amorphous Al2O3 film on amorphous InGaZn4O7, Zn atom (bonded to 3 O at 1.98 to 2.12 Å and 1 C at 2.00 Å; bonded to the added C; 3.6 Å into the amorphous InGaZn4O7 from the interface) at C on O's site with added H (charge -1; 1.6 Å into the amorphous InGaZn4O7 from the interface) in a stack
functional: HSE06 ΔSCF
remark: atoms' shifts narrowly missed their lab check; one small model of the interface; a lower structure may be missing
core-level Zn 2p binding-energy shift (relative to the mean line inside the amorphous InGaZn4O7 without the defect): -0.84 eV

aqueous Si(CH2SiH3)(OH)2-CH2SiH3 + H2O reaction (Si–C cleavage, cluster model of SiC or SiCO), 3 further explicit waters, in pure water, direct path with no adduct
functional: B3LYP-D4/C-PCM
remark: this method missed its lab check
Gibbs energy rise at 25 °C (between the two points that set ωB97M-V's barrier): 197.6 kJ/mol

erbium-doped Hf0.5Zr0.5O2, monoclinic P21/c polymorph, 18.8% cation-site substitution, 4.69% of O sites vacant as compensation, stress-free, one quasi-random Hf13Zr13Er6O61 cell
functional: DFT-HSE06
remark: not checked against measurements
shortest edge of the pseudocubic cell: 5.204 Å
middle edge of the pseudocubic cell: 5.214 Å
longest edge of the pseudocubic cell: 5.346 Å

CO2 bound to the (001) face of β-Mo2N terminated by both molybdenum and nitrogen
functional: rev-vdW-DF2
remark: this method missed its lab check
adsorption energy (negative if bound): -1.93 eV
formation energy (against H2O(g), CH4(g) and H2(g)): 0.06 eV

aqueous-phase deprotonation step [HfF3(OH)(H2O)2] → [HfF3(OH)2(H2O)]⁻ + H⁺
functional: r2SCAN-D4/SMD//B3LYP-D4 with no outer waters and a literature proton hydration energy
remark: the same calculation in ωB97M-V/SMD missed its lab check; the method's mean absolute error on like measurements is 4.0 log units
pKa at 25 °C: 5.6

bare tungsten(110), reaction Hf(OiPr)4 → Hf(OiPr)3* + OiPr* (Hf(OiPr)4 = tetraisopropoxohafnium) at a full inhibitor layer of acetylacetone (enol) (bound by Hacac → C5H7O2* + ½ H2; 2.7 per nm²), 1.48 nm² cell
functional: rev-vdW-DF2//r2SCAN+rVV10
remark: not checked against measurements; an unconfirmed saddle
transition-state energy (relative to the separated reactants): 2.34 eV
activation barrier (from the adsorbed state): 3.09 eV
shift of the transition-state energy by the inhibitor (inhibited less uninhibited surface, each at its best site): 5.24 eV

free-standing (011) slab of monoclinic (P21/c) Hf0.5Zr0.5O2 with 8 cation layers, Hf and Zr in alternate planes, with 1 × (O replaced by NH) on each face per 38 Å² cell
functional: one-shot HSE06 on r2SCAN+rVV10 orbitals and geometries
remark: not checked against measurements; sensitive to the arrangement of H; the k-mesh can miss a band edge
electron affinity (from the bulk band edge, face with the higher vacuum level): 1.66 eV
electron affinity (from the bulk band edge, face with the lower vacuum level): 1.62 eV

BH3* dissociation to BH2* + H* on F/Mo(110) with 7.1 F atoms/nm², 1.12 nm² cell
functional: optB88-vdW//rev-vdW-DF2
remark: the same calculation in rev-vdW-DF2 missed its lab check on clean surfaces' barriers; the layer rearranges into a higher form than its reference, and a lower one may exist
activation barrier from the adsorbed reactant: 0.34 eV
reverse activation barrier from the separately adsorbed products: 0.37 eV
energy of the transition state less that on the clean surface, both relative to the gas: 0.59 eV

gas-phase reaction Ta(tBu)Cl4 → TaCl4 + tBu
functional: PBE0-D3(BJ)
bond dissociation enthalpy at 298 K: 165.7 kJ/mol
reaction entropy at 298 K and 1 bar: 194 J/(mol K)

alpha-Al2O3, silicon replacing aluminum next to a vacant oxygen site, charge +1
functional: DFT-r2SCAN
remark: such values missed their lab check
initial-state O 1s binding-energy shift from the perfect crystal (one atom 2.1 Å from the defect's centre): 0.82 eV
initial-state O 1s binding-energy shift from the perfect crystal (one atom 2.2 Å from the defect's centre, the lower in value of 2 sorts there): 0.81 eV
initial-state O 1s binding-energy shift from the perfect crystal (mean over 2 atoms 2.2 Å from the defect's centre, the higher in value of 2 sorts there): 0.89 eV
initial-state O 1s binding-energy shift from the perfect crystal (one atom 2.7 Å from the defect's centre): 0.61 eV
initial-state O 1s binding-energy shift from the perfect crystal (mean over 2 atoms 2.9 Å from the defect's centre, the lower in value of 2 sorts there): 0.46 eV
initial-state O 1s binding-energy shift from the perfect crystal (one atom 2.9 Å from the defect's centre, the higher in value of 2 sorts there): 0.58 eV

reactant complex of the gas-phase reaction MoO2Br2 + Si(OH)3(Si(OH)3) → Mo(OSi(OH)3)2Br2, singlet; second reactant: a molecular model of an oxygen vacancy, which is an Si-Si bond; surface modeled: silica
functional: ωB97X-D3(BJ)
entropy at 298 K and 1 bar relative to the separated reactants: -182.1 J/(mol K)
Mo-O distance (additional bond between the two reactants): 2.26 Å
Mo-O Mayer bond order (additional bond between the two reactants): 0.29
total Hirshfeld charge on the first reactant's atoms: -0.11 e

bare Cu(111) vs. a-TiO2 (4.1 OH/nm²), initial uptake of HfCl4 after the inhibitor ethanol (100 Pa; a layer with a one-molecule gap in each cell wherever it stays), precursor at 10 Pa
functional: transition-state theory on rev-vdW-DF2//r2SCAN+rVV10 (no better than guessing on published processes)
remark: this method missed its lab check on sticking probabilities; first steps on ideal surfaces, not a film's selectivity; one patch of a glass that a learned potential made; the limits are for a further step that takes 1 s or no time; this approach missed its lab check on selectivity; uptake on TiO2 is rough
lower limit of log10 of the uptake rate on Cu(111) over that on TiO2 (150 °C): -8.8
lower limit of log10 of the uptake rate on Cu(111) over that on TiO2 (250 °C): -10.2
upper limit of log10 of the uptake rate on Cu(111) over that on TiO2 (150 °C): 0.0
upper limit of log10 of the uptake rate on Cu(111) over that on TiO2 (250 °C): 0.0

amorphous multicomponent oxide with In, Ga and Zn cations in a mole ratio of 2:1:2, In atom (bonded to 6 O; 3.73 Å from the defect) at an O vacancy holding two H (charge 0; as two H on metals; the missing O was bonded to 2 In and 2 Zn; nearest metals In at 2.2 Å, In at 2.2 Å, Zn at 2.6 Å, Zn at 3.1 Å and In at 3.7 Å)
functional: LAK on r2SCAN geometries
remark: such values missed their lab check, which had only other elements; a learned potential made the glass
quadrupole coupling C_Q of ¹¹⁵In: -345 MHz

clean Si(001)-2×1 with −1.5% in-plane biaxial strain, reaction Sn (second layer) + Si (top layer) → Sn (top layer) + Si (second layer) (direct exchange between the top two layers; the two bonded atoms swap places directly, with no adatom or vacancy to help), 2.29 nm² cell
functional: r2SCAN+rVV10
remark: a bare dimer is flat rather than buckled in some state
zero-point correction to the reaction energy: 0.01 eV

gas-phase reaction SnH3(vinyl) → SnH2 + C2H4
functional: r2SCAN-D4//PBE0-D3(BJ)
remark: not checked against measurements
activation enthalpy at 298 K (one step): 197.3 kJ/mol

one Cu atom on free-standing monolayer h-BN with a four-atom hole (one B and its three neighbours)
functional: r2SCAN+rVV10
remark: not checked against measurements; the atom falls into the opening, which then holds it; leaving the opening costs more
barrier to pass through the sheet from where it lands: 0.00 eV

monoclinic Ga2O3, chromium replacing gallium, on the Ga site with 4 O neighbours at a mean 1.84 Å, net spin 1 μB at charge +2 and 2 μB at charge +1, in a metastable form at charge +1
functional: DFT-r2SCAN
remark: the host also self-traps holes; such barriers missed their lab check, and real ones can be far lower
classical capture barrier from the configuration-coordinate curves (hole capture at charge +1): 0.02 eV
Marcus capture barrier (hole capture at charge +1): 0.03 eV

gas-phase ligand exchange SiH3N(CH3)2 + AlH3 → SiH4 + AlH2(N(CH3)2)
functional: ωB97X-D3(BJ)
Si-H distance (new bond in the first product): 1.48 Å
Si-H Mayer bond order (new bond in the first product): 0.96
Hirshfeld charge on the Si in the first product: 0.29 e
Al-N distance (new bond in the second product): 1.77 Å
Al-N Mayer bond order (new bond in the second product): 1.20
Hirshfeld charge on the Al in the second product: 0.49 e

Ge (Fd-3m), Ga_Ge at the ESF on the (111) plane, charge 0, with its carrier, as in a heavily doped crystal, relative to its site in the bulk
functional: PBEsol on rescaled r2SCAN geometries (VASP)
remark: not checked against measurements
site energy (1.2 Å from the fault's middle, in cubic stacking): -0.008 eV
site energy (2.0 Å from the fault's middle, in hexagonal stacking): -0.008 eV

α-quartz SiO2 (P3221), interstitial Ir, net spin 0 μB at charge -1 and 1 μB at charge -2, in a metastable form at charge -1
functional: DD-r2SCAN
transition level above valence band (-1/-2): 7.70 eV
transition level below conduction band (-1/-2): 2.88 eV

oxidation of the Si–Si bond in the silicon cluster model SiH2(OH)-SiH2SiH3 by HO2⁻ in aqueous solution, 3 further explicit waters, etchant at 1 mol/L, multistep oxidation
functional: DLPNO-CCSD(T)/CBS//B3LYP-D4 plus ωB97M-V/SMD solvation
remark: this method missed its lab check
Gibbs energy barrier at 25 °C (largest rise from the reactants or any minimum reached first): 28.0 kJ/mol
log10 of the Eyring rate per bond in s⁻¹ (25 °C, 1 mol/L of etchant): 7.9

solid C20H34Ge2N4 (SMILES CC[N]1[Ge][N](CC)c2cc3c(cc21)[N](CC(C)(C)C)[Ge][N]3CC(C)(C)C), molecular crystal, space group P21/c, 4 formula units per primitive cell
functional: rev-vdW-DF2
remark: this method missed its lab check on differences between like compounds; this functional's sublimation energies depend on the pseudopotentials
static sublimation energy (no vibrations): 159.4 kJ/mol
sublimation enthalpy at 298 K (estimated as the static energy minus 2RT): 154.5 kJ/mol
energy to separate the crystal into unrelaxed molecules: 167.3 kJ/mol
energy change of a free molecule on relaxing from its shape in the crystal: -7.9 kJ/mol

SiF3N(CH3)2(ads) on CoSi(100) with Co/Si termination
functional: detailed balance with unit sticking on optB88-vdW//rev-vdW-DF2
remark: the same calculation in rev-vdW-DF2 missed its lab check on binding energies
log10 of the desorption rate constant in s⁻¹ (200 °C): 8.5
log10 of the desorption rate constant in s⁻¹ (300 °C): 10.2
log10 of the desorption rate constant in s⁻¹ (400 °C): 11.3

gas-phase reaction W(NMe2)6 + NH3 → W(NH2)(NMe2)5 + HNMe2
functional: transition-state theory on ωB97M(2)//PBE0-D3(BJ)
remark: not checked against measurements; the barrier from the reactants' complex may be much higher
log10 of the rate per molecule in s⁻¹ under 100 Pa of the co-reactant (200 °C): -26.6
log10 of the rate per molecule in s⁻¹ under 100 Pa of the co-reactant (300 °C): -21.6
log10 of the rate per molecule in s⁻¹ under 100 Pa of the co-reactant (400 °C): -18.1